Computed values

formula	case	functional	remark	magnetic moment of the Ru solute [μB]
ruthenium at the Σ5 [001](310) symmetrical tilt grain boundary in fcc copper	substitutional solute on the Cu site, 4.95 atoms nm⁻²	r2SCAN	the functionals differ on the solute's moment	0.99